DFT results

According to r2SCAN+SOC, Zn4ZrSb2As2 (P4/mmm) has an atomic volume of 22.5 A^3/atom. At the r2SCAN level, ordered Cd₀.₅Zn₀.₅SiO₃ (R3, rhombohedral) (+3% biaxial strain parallel to (0001)) (remark: doubtful) shows a directionally averaged hole effective mass (harmonic mean) of 2.735 m₀.